First-principles data

monoclinic Ga4N3P [Pm]
functional: r2SCAN
average distance from the Ga site to the atoms in its nearest-neighbour shell: 2.001 angstrom